formula, system, method, remark, ¹¹B isotropic HFCC [MHz], ¹¹B anisotropic hyperfine constant b (A∥ = a + 2b) [MHz]
c-BN, "Ti_B, charge -1, spin 1, about Td symmetry, nucleus: B with 4 N at 1.56 to 1.57 Å, 3.61 Å from the atom with the most spin, mean of 6 alike", r2SCAN on HSE06 geometries, in a test radical the isotropic part was over 25% off the all-electron value, 0.23, 0.50